DFT results

DFT (PBEsol) run on Ga5P2As2Sb (space group I-4m2, no. 119) (remark: without LO-TO splitting) finished: highest-frequency Γ mode without LO–TO splitting = 345 cm^-1
SevenNet-l3i5 (machine-learned potential) run on Sn9C (space group R3m, no. 160) finished: elastic constant C44 = 9.32 GPa, Poisson's ratio νH in the Hill approximation = 0.391, Vickers hardness (empirical model) = 1.622 GPa, longitudinal acoustic velocity (polycrystalline average) = 3.258 km/s, transverse sound velocity vt of the polycrystalline aggregate = 1.377 km/s, θD from the mean sound velocity = 146.5 K